1. monoclinic Al5NiCo2Ir2 (P2/m): BEEF-vdW density of states within about 0.2 eV of the Fermi level 0.419 states/eV per atom
2. Sc4CS3 (I4/mmm), (100) surface, 12.6 Å film: HSE06 density of states within about 0.2 eV of the Fermi level 0.350 states/eV per atom
3. tetragonal AuLaN (P4/nmm): r2SCAN density of states within about 0.2 eV of the Fermi level 0.272 states/eV per atom
4. orthorhombic PtRh5Cr6(001) surface (Immm), 5.6 Å slab: PBEsol (remark: doubtful) density of states within about 0.2 eV of the Fermi level 1.601 states/eV per atom, spin polarisation near the Fermi level 1.19 %
5. monoclinic Mn2V6Ti(100) surface (C2/m), 4.4 Å slab: r2SCAN (remark: doubtful) density of states within about 0.2 eV of the Fermi level 0.877 states/eV per atom, spin polarisation near the Fermi level 1.11 %, largest spin moment on one atom 3.994 μB
6. TiCu3 (Pmmn), (100) surface, 8.5 Å film: rev-vdW-DF2 density of states within about 0.2 eV of the Fermi level 0.825 states/eV per atom
7. MgTi5N6 (C2/m), (010) surface, 13.4 Å film: r2SCAN density of states within about 0.2 eV of the Fermi level 0.365 states/eV per atom
8. trigonal CoIr(10-10) surface (P-3m1), 9.2 Å slab: LDA density of states within about 0.2 eV of the Fermi level 1.430 states/eV per atom, spin polarisation near the Fermi level -21.64 %, largest spin moment on one atom 1.725 μB
9. CaMnFeSi2 (I-4m2), (100) surface, 7.7 Å film: HISS density of states within about 0.2 eV of the Fermi level 0.266 states/eV per atom, largest spin moment on one atom 3.997 μB
10. SrCa3Cu4 (P3m1), (11-20) surface, 10.4 Å film: PBEsol (remark: doubtful) density of states within about 0.2 eV of the Fermi level 0.624 states/eV per atom
11. monoclinic Sn3VS3Se5 (Pm), two-dimensional crystal, 1L: optPBE-vdW density of states within about 0.2 eV of the Fermi level 0.278 states/eV per atom, spin polarisation near the Fermi level 55.54 %, largest spin moment on one atom 0.824 μB
12. tetragonal NiCo2(001) surface (I41/amd), 10.3 Å slab: PBEsol+SOC density of states within about 0.2 eV of the Fermi level 1.208 states/eV per atom, largest spin moment on one atom 1.891 μB, largest orbital moment on one atom, in size 0.101 μB